With DFT-r2SCAN, we obtain for LiBaFeF6 [P-31c, no. 163] a magnetic moment per atom of 0.56 μB per atom.
With DFT-PBEsol, we obtain for TiMoN2 [P-6m2, no. 187] a magnetic moment per atom of 0.04 μB per atom.
Calculations on PdFeCo3Ni3 [P4mm, no. 99] with DFT-PBE yield a magnetic moment per atom of 1.26 μB per atom.
Calculations on Li4CuMnO4 [P2/m, no. 10] with HSE03 yield a magnetic moment per atom of 0.40 μB per atom.
With optB86b-vdW, we obtain for Mn3RuSn4 [R3] (at 4 GPa) a magnetic moment per atom of 0.93 μB per atom.
With DFT-r2SCAN, we obtain for CuMnO2 [P-1] (at 4.5 GPa) a magnetic moment per atom of 0.00 μB per atom.
With DFT-r2SCAN, we obtain for VCuBr2F [P2/m, no. 10] a magnetic moment per atom of 0.60 μB per atom.
With DFT-PBE, we obtain for LaCrZn4 [P-62m] a magnetic moment per atom of 0.60 μB per atom.
Calculations on LiFeS2 [C2/m, no. 12] ((001) in-plane biaxial strain of +3%) with DFT-PBEsol yield a magnetic moment per atom of 0.00 μB per atom.
Calculations on Ba2ZrVS6 [P-3m1, no. 164] (under biaxial strain of +1.5% in the (11-20) plane, other dimensions fixed) with DFT-PBE yield a magnetic moment per atom of 0.06 μB per atom.
With DFT-PBE, we obtain for Mn2FePt9 [P4/mmm, no. 123] a magnetic moment per atom of 1.10 μB per atom.
With DFT (LDA), we obtain for PbBiFeTiO6 [Imm2, no. 44] ((100) in-plane biaxial strain of -0.5%) a magnetic moment per atom of 0.50 μB per atom.